First-principles data

- tetragonal BaXeF8 (I-4, No. 82): r2SCAN meta-GGA average volume per atom 17.8 Å³ per atom
- GdMg4Pd3Ag2 (P2/m): r2SCAN meta-GGA average volume per atom 18.0 Å³ per atom